Simulation summary

KLiAgSbS4 [I-4] by r2SCAN's harmonic phonons → ΔEg(ZPR) at fixed lattice constants with r²SCAN phonons -194 meV, band gap renormalization at 300 K (fixed lattice, r2SCAN phonons) -380 meV
Li2HfN2 [P-3m1] by DFT (r2SCAN) → calculated band gap Eg 2.28 eV